Simulation summary

With ωB97M-V//r2SCAN+rVV10, we obtain for the reaction Ca* + 2 F* + CH3COOH(g) → Ca vacancy + CaF(CH3COO)(g) + HF(g) at a top Ca atom (originally bonded to 7 F) on CaF2(111) (surface unit cell of 1.52 nm²) (remark: r2SCAN+rVV10 missed its lab check on which materials etch) an overall reaction energy per atom removed of 6.21 eV.
With ωB97M-V//ωB97X-D3(BJ), we obtain for the ZrCl3(NH3) + Cl channel of gas-phase ZrCl4(NH3) dissociation (remark: not checked against measurements) a bond dissociation energy at 0 K of 4.74 eV.
With DD-r2SCAN, we obtain for Se(C) in 4H-carborundum in P6_3mc, #186 (at a hexagonal (h) C lattice site, total spin moment 0 μB in the +2 charge state and 1 μB in the +1 charge state) a transition level above valence band (+2/+1) of 2.60 eV and a transition level below conduction band (+2/+1) of 0.91 eV.
With B3LYP-D4/C-PCM with 12 explicit outer waters, we obtain for [CrCl2(H2O)4]⁺(aq) (six-coordinate octahedral, total spin 3/2) a mean bond length from Cr to Cl of 2.369 Å, a mean bond length from Cr to water of 2.005 Å, a number of hydrogen bonds donated to the outer waters of 8 and a number of hydrogen bonds accepted from the outer waters of 4.
With B2GP-PLYP-D3(BJ)//ωB97X-D3(BJ), we obtain for the gas-phase ion-pair formation e⁻ + MoO2Cl2(NHMe2) → MoO2Cl(NHMe2)⁺ + Cl⁻ + e⁻ (remark: not checked against measurements) a thermochemical threshold energy at 0 K of 6.97 eV.
With HSE06 on r2SCAN geometries, we obtain for an O atom (bonded to 2 In and 1 Zn; 1.61 Å from the defect) at an O vacancy holding two H (charge +2; as one H on metal and a hydroxyl; the missing O was bonded to 2 In and 2 Zn; nearest metals In at 2.2 Å, In at 2.6 Å, Zn at 2.7 Å, Zn at 3.0 Å and In at 3.8 Å) in amorphous 2:1:2 indium-gallium-zinc oxide (remark: such values missed their lab check; a learned potential made the glass; the structure isn't a minimum in HSE06) a quadrupole coupling C_Q of ¹⁷O of 4.37 MHz.
With PBE0-D3(BJ)/SMD//B3LYP-D4 with no outer waters, we obtain for the complexation reaction [MoO2(OH)2(H2O)] + C2H5NO2 ⇌ [MoO2(C2H4NO2)(OH)(H2O)] + H2O in aqueous medium (ligand, in any protonation state: glycinate) (remark: not checked against measurements, and ωB97M-V/SMD's mean absolute error on binding constants is 8.1 log units) a log10 of the equilibrium constant at 25 °C of 2.9.
Calculations on TaCl2⁻ formation by electron attachment to gas-phase TaOCl2 with loss of a neutral oxygen atom with r2SCAN-D4//ωB97X-D3(BJ) (remark: not checked against measurements; a ground state's spin is unsure) yield a thermochemical threshold energy at 0 K of 7.04 eV.
Calculations on the reaction ethanedithiol → C2H5S2* + H* (by S-H scission, opening one of the surface's Si-O bonds; ethanedithiol = 1,2-ethanedithiol) on methylated amorphous SiO2 (a model of SiOCH), with 2.8 Si-CH3 and 1.4 OH per nm² (1.45 nm² cell) with HSE06-D3(BJ)//r2SCAN+rVV10 (remark: r2SCAN+rVV10 missed its lab check on barriers; one patch of a glass that a learned potential made; the slab may have a lower form) yield an activation barrier (from the adsorbed state) of 1.44 eV and a transition-state energy (relative to the separated reactants) of 0.49 eV.
Calculations on an O atom (bonded to 2 In and 2 Zn; 2.97 Å from the defect) at an O vacancy (charge 0; the missing O was bonded to 1 In and 3 Zn; nearest metals Zn at 1.7 Å, Zn at 1.8 Å, Zn at 2.1 Å, In at 2.2 Å and Zn at 2.9 Å) in amorphous In-Zn-O with In:Zn = 1:5 with r2SCAN (remark: such values missed their lab check; a learned potential made the glass; it may ionize in a larger cell) yield a quadrupole coupling C_Q of ¹⁷O of 2.29 MHz and a field-gradient asymmetry η of 0.81.
Calculations on an excess Y atom in non-crystalline Si4O5N2 (ensemble mean over amorphous models, lowest-energy site in each) with DD-PBE0 on r2SCAN geometries (remark: not checked against measurements; a learned potential made the glass; an electronic state is unsure) yield a transition level above valence band (+1/0) of 4.48 eV.
With scalar-relativistic r2SCAN, we obtain for an isolated system of one neutral gallium atom and one neutral tin atom (interaction energy as a fraction of the bare internuclear repulsion, lowest state identified) (remark: not checked against measurements) a screening function (0.3 Å apart) of 0.127, a screening function (0.35 Å apart) of 0.0998, a screening function (0.4 Å apart) of 0.0803, a screening function (0.45 Å apart) of 0.0643, a screening function (0.5 Å apart) of 0.0508 and a screening function (0.6 Å apart) of 0.0332.
Calculations on B2 LiHg (after r2SCAN structural relaxation) with HSE06 yield a ballistic conductance per area (across the (001) plane) of 0.773 ×10¹⁵ S/m², a ballistic conductance per area (across the (110) plane) of 0.819 ×10¹⁵ S/m² and a ballistic conductance per area (across the (111) plane) of 0.867 ×10¹⁵ S/m².
With optB88-vdW//rev-vdW-DF2, we obtain for Mo(CH2CHCH2)4 (g) + 24 N2O (g) = Mo (s) + 12 CO2 (g) + 10 H2 (g) + 24 N2 (g) (remark: this method missed its lab check, putting depositions too far uphill) an electronic reaction energy of -56.71 eV, a reaction free energy with each gas at 1 bar (200 °C) of -73.57 eV, a reaction free energy with each gas at 1 bar (300 °C) of -76.50 eV and a reaction free energy with each gas at 1 bar (400 °C) of -79.48 eV.
With r2SCAN, we obtain for a Ga atom (bonded to 4 O; 2.78 Å from the defect) at interstitial H (charge -1; as a hydroxyl; nearest metals Ga at 2.4 Å, Zn at 2.6 Å, In at 2.7 Å, Ga at 2.8 Å and In at 2.9 Å) in amorphous 3:2:1 indium-gallium-zinc oxide (remark: not checked against measurements; a learned potential made the glass; it may ionize in a larger cell; metals trap two of the electrons, and in HSE06 such forms are almost never as stable as charge +1; without the cell's charged background, about 0.2 eV higher per unit of positive charge; with the core hole its sign may differ) an initial-state Ga 1s binding-energy shift (relative to its element's mean in the defect-free film) of -0.23 eV and an initial-state Ga 1s binding-energy shift (relative to the same atom without the defect) of 0.28 eV.
With ωB97X-D3(BJ), we obtain for the transition state for SiCl(CH3)3 + Si(O)(OSiH3)3 → SiCl(CH2)(CH3)2 + Si(OH)(OSiH3)3 in the gas phase (doublet path; second reactant: a molecular model of a non-bridging oxygen, which is an Si-O radical; surface modeled: silica) a magnitude of the imaginary frequency of 563 cm-1, a total Hirshfeld charge on the first reactant's atoms of 0.19 e and a net spin population on the first reactant's atoms of 0.33.